DFT results

r2SCAN+rVV10 gives the reaction Hf(NH3)* + NH3(g) → Hf(NH3)2* at a top Hf atom (originally bonded to already come out onto the surface, 6.3 Å from its site, and has 6 F) on fluorinated (1̄11)-oriented slab of monoclinic HfO₂ with 18.3 × 10¹⁴ fluorine atoms per cm² (restructured surface, 1.31 nm² supercell) (remark: not checked against measurements; the surface has many rebuilt forms, and lower ones may exist; the surface is metastable, as it has a lower form) a reaction energy of the ligand's uptake of -1.55 eV. transition-state theory on ωB97M-V//r2SCAN+rVV10 predicts that the reaction Ge-H* + GeH4 → Ge-GeH3* + H2 on dimerized Ge(100)-(2×1) surface saturated with one H atom per dimer atom (at a gas pressure of 10 Pa, in a 1.28 nm² simulation cell) (remark: not checked against measurements; other bonds change too) has a log10[k_des(product) (s⁻¹)] at 250 °C of 12.1.